{"compound": "W2MoS3Se3", "space_group": "Cm, #8", "system": "ultrathin sheet, 2L", "method": "optB88-vdW", "remark": "doubtful", "ionization potential (IP) [eV]": 5.5}
{"compound": "SnGeS2Se2", "space_group": "Pm", "system": "sheet, 2 layers", "method": "PBE+D3", "remark": "doubtful", "ionization potential (IP) [eV]": 6.1}